Computed values

Within HSE06 hybrid DFT, the hafnium interstitial in c-Si (charge +1, spin 3/2, about Td symmetry, nucleus: Si with 4 Si at 2.32 to 2.35 Å, 4.84 Å from the atom with the most spin, mean of 4 alike) (remark: the isotropic part lacks core polarization) is found to have a smallest-magnitude principal value of the ²⁹Si hyperfine tensor of -8.28 MHz, a middle principal silicon-29 HFC value by magnitude of -8.28 MHz and a ²⁹Si A-tensor eigenvalue of greatest magnitude of -9.11 MHz.